DFT results

Q: What does r²SCAN give for Ti2NbRu3 in P4/mmm?
A: The lattice parameter a is 3.072 angstrom and the c-axis length is 18.88 angstrom.

Q: What does GGA-PBEsol give for Ti(Cr) in WCr2 in #227 (site fraction 1/16)?
A: The ΔE_sub is 0.16 eV.

Q: What does TM give for the (110) surface of Ir2ZnGa in #123 (8.5 Å thick film)?
A: The electronic density of states near the Fermi level (within about 0.2 eV) is 0.556 states/eV per atom.

Task: estimate the r²SCAN result for BaRhB in #129.
Answer: formation energy from the elements -0.47 eV/atom

Q: What does HSE give for KCN4HO5 in #9?
A: The calculated widest DOS gap near the Fermi level E_F is 4.410 eV and the calculated energy gap between occupied and unoccupied states is 4.410 eV.

Task: estimate the GGA-PBEsol result for the (11-20) surface of Ta2V2CN3 in #156 (7.8 Å thick film).
Answer: surface formation energy 1.73 J/m^2

Q: What does PBEsol+DMFT give for Ca4HfNb3N8 in R-3m?
A: The largest persistent d-electron local moment in the paramagnet is 0.126 Bohr magnetons and the largest unscreened (instantaneous) d-shell local moment is 1.550 Bohr magnetons.

Q: What does GGA-PBEsol give for Rb2VF2Cl4 in #12?
A: The total magnetic moment per atom is 0.11 μB per atom.